Simulation summary

orthorhombic AgCuSn8 (C222)
functional: AM05
volume per atom: 24.1 Å³/atom

rhombohedral La2FeAlO6 (R-3), -3% uniaxial strain along [0001]
functional: DFT-PBE
highest spin moment of any atom: 3.829 Bohr magnetons